Task: estimate the HSE result for tantala (Ta₂O₅) (Cmmm).
Answer: theoretical bandgap 3.69 eV
Measurements on Ta2O5 (phase not stated) find a band gap of 4.0 eV (approximate).